* Ge5Si7 [P-4m2, #115]: r2SCAN unit-cell parameter a 3.911 Å, cell length c 16.57 Å
* wolframite-type gallium tantalate, Hg on the Ga site, 1 out of 4: r2SCAN unit-cell parameter a 4.646 Å, unit-cell parameter b 5.709 Å, cell length c 5.040 Å, avg. dopant–NN distance (6 neighbors) 2.208 Å, relative change in volume per atom 5.087 %
* SrSnGeO5 [C2/c], Bi substituting for Ge, 1 in 4: HSE06 unit-cell parameter a 7.052 Å, unit-cell parameter b 9.406 Å, cell length c 7.477 Å, avg. dopant–NN distance (4 neighbors) 2.068 Å, relative change in volume per atom 4.175 %
* Ti2Sn3SSe9 [P1, #1], Bi on the Se site (site 6 of 9), 1 out of 18: rVV10 unit-cell parameter a 3.765 Å, unit-cell parameter b 7.101 Å, cell length c 15.29 Å, relative change in volume per atom 5.059 %
* Sc3AsS2 [C2/m]: r2SCAN unit-cell parameter a 6.498 Å, unit-cell parameter b 11.23 Å, cell length c 3.753 Å
* Rb2PoBr6 [I4/m, #87]: r2SCAN unit-cell parameter a 7.642 Å, cell length c 11.36 Å
* TaW4 [I4/m]: r2SCAN unit-cell parameter a 7.139 Å, cell length c 3.187 Å, ρ 18.74 g/cm³, nearest-neighbor distance averaged over all atoms 2.753 Å, shortest interatomic distance 2.745 Å
* Co2AgCu [P3m1, #156], Li on the Cu site (next to 3 Ag and 9 Cu), doped with 16.7% lithium: r2SCAN unit-cell parameter a 2.623 Å, cell length c 25.74 Å, avg. dopant–NN distance (12 neighbors) 2.665 Å, relative change in volume per atom 0.623 %
* ordered In0.75Ga0.25Se0.75S0.25, Zn on the Ga site in a sheet, 1 out of 4: r2SCAN unit-cell parameter a 3.946 Å, unit-cell parameter b 6.832 Å, vertical distance between the top and bottom atoms 5.238 Å, avg. dopant–NN distance (4 neighbors) 2.517 Å, change in the in-plane area per atom 0.902 %
* AlPS3Se [P1, #1], Cl on the S site (site 2 of 3), 1 out of 18: HSE06 unit-cell parameter a 5.647 Å, unit-cell parameter b 5.899 Å, cell length c 6.065 Å, avg. dopant–NN distance (2 neighbors) 2.539 Å, relative change in volume per atom 2.402 %
* Sc2IrPd3Si4 [C222, #21], Ag on the Pd site (4-fold site), 1 out of 9: r2SCAN unit-cell parameter a 5.528 Å, unit-cell parameter b 5.523 Å, cell length c 10.49 Å, avg. dopant–NN distance (4 neighbors) 2.489 Å, relative change in volume per atom 0.602 %
* Cd2Zn4S3Se3 [P3m1], Sb substituting for S (site 1 of 3), 1 in 12: r2SCAN unit-cell parameter a 4.005 Å, cell length c 20.13 Å, avg. dopant–NN distance (4 neighbors) 2.611 Å, relative change in volume per atom 1.435 %
* Pb4SnS4Se [Imm2, #44]: HSE06 unit-cell parameter a 4.225 Å, unit-cell parameter b 5.991 Å, cell length c 21.16 Å, ρ 7.162 g/cm³, nearest-neighbor distance averaged over all atoms 2.949 Å, shortest interatomic distance 2.899 Å
* La6RhCo [R-3, #148]: r2SCAN unit-cell parameter a 6.870 Å, cell length c 19.90 Å
* PdSnS4 [P2/m, #10]: r2SCAN+D3(BJ) unit-cell parameter a 5.509 Å, unit-cell parameter b 3.608 Å, cell length c 6.192 Å, lattice angle β of the conventional cell 90.85 degrees
* LaNiGa3 [I-4m2, #119]: r2SCAN unit-cell parameter a 4.227 Å, cell length c 10.41 Å, ρ 7.264 g/cm³, nearest-neighbor distance averaged over all atoms 2.644 Å, shortest interatomic distance 2.492 Å